First-principles data

According to rev-vdW-DF2, the reaction Ru(Me-amd)2(CO)* → Ru(Me-amd)2* + CO* on Ru(0001) (Me-amd: N,N'-dimethylacetamidinate) (remark: an earlier saddle may be higher) has a Ru-O bond length in the transition state (breaking bond) of 2.47 Å, a magnitude of the imaginary vibrational wavenumber at the saddle point, slab kept rigid of 130 1/cm, a q_ads(TS), net Bader charge of -0.67 e and a zero-point energy correction to the forward activation energy of -0.03 eV. According to rev-vdW-DF2, the reaction Ru(CH3C(O)CC(CH3)O)(acac)(CO)2* → Ru(acac)(CO)2* + CH3C(O)CC(CH3)O* on Ru/Si-terminated CsCl-type RuSi(110) (acac: acetylacetonate) has a Ru-O bond length in the transition state (breaking bond) of 2.25 Å, a magnitude of the imaginary vibrational wavenumber at the saddle point, slab kept rigid of 97 1/cm, a q_ads(TS), net Bader charge of -2.45 e and a zero-point energy correction to the forward activation energy of -0.01 eV.